First-principles data

According to r2SCAN+rVV10, a polar o-phase (Pca21) Hf₀.₅Zr₀.₅O₂ (101) film with 8 layers of metal ions and vacuum on both sides (Ps along c, interleaved Hf and Zr atomic layers, each surface carrying 1 H₂O and the positive one donating 1 H⁺ to the negative one, counts per 37 Å² cell) (remark: not checked against measurements) has a cation Bader charge averaged over cation layer 1 (layer 1 at the positive polar face) of 2.61 e, a cation Bader charge averaged over cation layer 2 (layer 1 at the positive polar face) of 2.65 e, a cation Bader charge averaged over cation layer 3 (layer 1 at the positive polar face) of 2.68 e, a cation Bader charge averaged over cation layer 4 (layer 1 at the positive polar face) of 2.67 e, a cation Bader charge averaged over cation layer 5 (layer 1 at the positive polar face) of 2.67 e and a cation Bader charge averaged over cation layer 6 (layer 1 at the positive polar face) of 2.67 e.